| formula | symmetry | functional | rms displacement at 298 K (Se, c) [Å] | rms displacement at 298 K (Se, perpendicular to c) [Å] |
|---|---|---|---|---|
| Ba4In2Te2Se5 | P4/mbm | r2SCAN+rVV10 | 0.113 | 0.117 |